Simulation summary

Calculations on the reaction Mo(CO)2* → Mo(CO)* + CO* on tetragonal MoSi2(112) with non-spin-polarized r²SCAN+rVV10//rev-vdW-DF2 (remark: the same calculation in rev-vdW-DF2 missed its lab check; these minima needn't be the lowest) yield a forward activation energy from the local minimum immediately preceding the transition state of 1.602 eV and a reverse barrier from the local minimum just after the transition state of 0.229 eV.
With non-spin-polarized r²SCAN+rVV10//rev-vdW-DF2 in VASP, we obtain for *CH$_{2}$NH$_{2}$ → *CH$_{2}$NH + *H over Mo(321) (remark: the same calculation in rev-vdW-DF2 missed its lab check; these minima needn't be the lowest) a forward activation energy from the local minimum immediately preceding the transition state of 1.007 eV and a reverse barrier from the local minimum just after the transition state of 0.814 eV.
Calculations on dissociation of adsorbed cyclo[C(CH)CHCHCHCH] into cyclo[C(C)CHCHCHCH]* and H* on Rh(211) with non-spin-polarized r²SCAN+rVV10//rev-vdW-DF2 in VASP (remark: the same calculation in rev-vdW-DF2 missed its lab check; these minima needn't be the lowest) yield a forward activation energy from the local minimum immediately preceding the transition state of 0.205 eV and a reverse barrier from the local minimum just after the transition state of 0.577 eV.
Calculations on the reaction Ti(CH3)Cl3* → Ti(CH2)Cl3* + H* on γ-TiAl(110) with non-spin-polarized r²SCAN+rVV10//rev-vdW-DF2 (remark: the same calculation in rev-vdW-DF2 missed its lab check; these minima needn't be the lowest) yield a forward activation energy from the local minimum immediately preceding the transition state of 1.469 eV and a reverse barrier from the local minimum just after the transition state of 0.830 eV.
Calculations on the surface step IrH(CO)$_{3}$* + H* → Ir(CO)$_{3}$* + H$_{2}$* on the (111) face of iridium with non-spin-polarized r²SCAN+rVV10//rev-vdW-DF2 in VASP (remark: the same calculation in rev-vdW-DF2 missed its lab check; these minima needn't be the lowest) yield a forward activation energy from the local minimum immediately preceding the transition state of 1.089 eV and a reverse barrier from the local minimum just after the transition state of 0.078 eV.
Calculations on the reaction Co(PF3)2* → Co(PF3)* + PF3* on CoSi2(111) with non-spin-polarized r²SCAN+rVV10//rev-vdW-DF2 (remark: the same calculation in rev-vdW-DF2 missed its lab check; these minima needn't be the lowest) yield a forward activation energy from the local minimum immediately preceding the transition state of 0.880 eV and a reverse barrier from the local minimum just after the transition state of 0.279 eV.
Calculations on cleavage of adsorbed CH$_{3}$C(CH$_{3}$)C(CH$_{3}$)CH$_{3}$ into adsorbed CH$_{3}$C(CH$_{2}$)C(CH$_{3}$)CH$_{3}$ and H on RuAl(100) with non-spin-polarized r²SCAN+rVV10//rev-vdW-DF2 in VASP (remark: the same calculation in rev-vdW-DF2 missed its lab check; these minima needn't be the lowest) yield a forward activation energy from the local minimum immediately preceding the transition state of 1.046 eV and a reverse barrier from the local minimum just after the transition state of 1.501 eV.
Calculations on the reaction SiBr3N(CH3)2* → SiBr2N(CH3)2* + Br* on C54-TiSi2(111) with non-spin-polarized r²SCAN+rVV10//rev-vdW-DF2 in VASP (remark: the same calculation in rev-vdW-DF2 missed its lab check; these minima needn't be the lowest) yield a forward activation energy from the local minimum immediately preceding the transition state of 0.616 eV and a reverse barrier from the local minimum just after the transition state of 1.045 eV.